DFT results

[PET-MAD-S 1.6 (machine-learned potential)] monoclinic WO3 (P21/c), +3% uniaxial strain along [010]: frequency of the lowest Γ-point optical mode (negative values denote imaginary frequencies) = -40.69 cm⁻¹
[r²SCAN] rock-salt VC (Fm-3m), +3.38% [110]/[001] shear strain: frequency of the lowest Γ-point optical mode (negative values denote imaginary frequencies) = 531.2 cm⁻¹